Simulation summary

copper adatom on a free-standing trigonal-prismatic (2H) MoS<sub>2</sub> monolayer by HSE06 hybrid DFT (remark: such sites, shapes and spins missed their lab check) → vertical height of Cu above the outermost atomic layer of the monolayer, charge state 0 1.30 Å, Bader net charge on copper in charge state 0 0.48 e, net spin magnetic moment (q = -1) 0.0 Bohr magnetons, shortest Cu–S bond length, charge state -1 2.29 Å, vertical height of Cu above the outermost atomic layer of the monolayer, charge state -1 1.38 Å